Simulation summary

Calculations on the band of the antisymmetric Si-O stretch of O bonded to two Si (one mode per cell) at the reacting site after the step O-H* + Si(nPr)Cl3 → O-Si(nPr)Cl2* + HCl on OH-terminated α-cristobalite SiO<sub>2</sub>(101) with 4.9 single Si-OH groups per nm² (lateral cell size 1.6 nm²) with GGA-PBEsol (remark: such values missed their lab check in r2SCAN+rVV10; the product may have lower forms) yield a harmonic normal-mode frequency of 1086 cm⁻¹.